DFT results

w-ZnO:Mg with Mg at 16.7% of cation sites, (0001) film at -3% biaxial strain, one quasi-random Zn40Mg8O48 cell, single domain by PBEsol (remark: not checked against measurements) => piezoelectric modulus e33 0.95 C m⁻², piezoelectric modulus e31 -0.82 C m⁻², piezoelectric modulus e15 -0.62 C m⁻², e31,eff of a substrate-clamped thin film -1.24 C m⁻²